First-principles data

1. zinc-blende Si<sub>0.5</sub>Ge<sub>0.5</sub>(110) slab, H-capped slab of thickness 6.0 Å: SevenNet-0 (machine-learned potential) surface energy relative to the bulk and H2 molecules 0.132 J/m²
2. 4H-silicon carbide(10-10) slab, H-capped slab of thickness 8.0 Å: PET-OMat-S+D3(BJ) (machine-learned potential) surface energy relative to the bulk and H2 molecules 0.155 J/m²
3. Ge<sub>2</sub>Si(100) slab in C2/m, No. 12, H-capped slab of thickness 17.8 Å: PBE (remark: doubtful: it includes the strain energy of another functional's geometry) surface energy relative to the bulk and H2 molecules 0.272 J/m²
4. ordered Si<sub>0.5</sub>Ge<sub>0.25</sub>Sn<sub>0.25</sub>(11-20) slab in P3m1, No. 156, H-capped slab of thickness 4.1 Å: PBEsol (remark: doubtful: it includes the strain energy of another functional's geometry) surface energy relative to the bulk and H2 molecules 0.224 J/m²
5. SnSi2Ge3 in P3m1, (11-20) surface, 6.2 Å film, hydrogen-capped: PET-OMAD-S (machine-learned potential) surface energy relative to the bulk and H2 molecules 0.216 J/m²
6. Sn2GeSi in P3m1, (11-20) surface, 4.2 Å film, hydrogen-capped: PBEsol surface energy relative to the bulk and H2 molecules 0.215 J/m²
7. ordered Sn<sub>0.25</sub>Si<sub>0.75</sub>(11-20) slab in P3m1, No. 156, H-capped slab of thickness 6.1 Å: PBE surface energy relative to the bulk and H2 molecules 0.115 J/m²
8. hexagonal diamond silicon(11-20) slab, H-capped slab of thickness 3.8 Å: PBEsol surface energy relative to the bulk and H2 molecules 0.188 J/m²
9. ordered Sn<sub>0.5</sub>Ge<sub>0.5</sub>(110) slab in F-43m, No. 216, H-capped slab of thickness 6.5 Å: PBEsol surface energy relative to the bulk and H2 molecules 0.427 J/m²
10. ordered Sn<sub>0.25</sub>Ge<sub>0.75</sub>(11-20) slab in R3m, No. 160, H-capped slab of thickness 4.2 Å: PBEsol surface energy relative to the bulk and H2 molecules 0.350 J/m²
11. ordered Ge<sub>0.8</sub>Si<sub>0.2</sub>(100) slab in C2/m, No. 12, H-capped slab of thickness 17.4 Å: PET-OMat-S (machine-learned potential) surface energy relative to the bulk and H2 molecules 0.308 J/m²
12. ordered Ge<sub>0.75</sub>Si<sub>0.25</sub>(11-20) slab in P3m1, No. 156, H-capped slab of thickness 11.9 Å: LAK (remark: doubtful: it includes the strain energy of another functional's geometry) surface energy relative to the bulk and H2 molecules 0.201 J/m²